First-principles data

Calculations on nickel molybdenum oxide (Ni3Mo4O15) (No. 2) with r²SCAN+U+rVV10 yield a density of 5.44 g/cm³ and an energy above competing phases of 39 meV/atom.